Cd4ZnTe5 (space group R3m) by DFT (r2SCAN) => theoretical density 5.64 g/cc, signed distance to the hull of all other phases (positive above) 14 meV/atom, E_coh 2.26 eV/atom
TaCo3Ga2 (space group P-3m1, trigonal) by DFT (r2SCAN) => volume 13 Å³ per atom
La2ZnO4 (space group Cmce, orthorhombic) by DFT (r2SCAN) => magnetic moment 0.0 μ_B/atom
Ag2In2TeSe3 (space group C2), (101) surface by r²SCAN+rVV10 => surface formation energy 0.5 J m⁻²